Computed values

## ordered ZnS0.25Te0.25Se0.5 (Pm, No. 6)
LC-ωPBE results
remark: doubtful: it includes the strain energy of another functional's geometry
energy of mixing from Zn4STe3 and Zn4SSe3 in the R3m structure: 13.11 meV/atom